Simulation summary

With rVV10, we obtain for an atomically thin sheet of ordered Sb₂S₀.₅Te₂.₅ in #8 (layer number N = 1) (remark: doubtful) an EA of 4.48 eV.
With rev-vdW-DF2, we obtain for an atomically thin sheet of ordered Hf₀.₂₅Zr₀.₇₅S₂ in #10 (layer number N = 1) an EA of 5.41 eV.
Calculations on the (112̄0) surface of HgMg₂Te₄Zn in #156 (11.2 Å slab) with r2SCAN meta-GGA yield an EA of 3.79 eV.
Calculations on the (001) surface of BaCaPb in Pnma (9.6 Å film) with GGA-PBEsol yield an EA of 2.35 eV.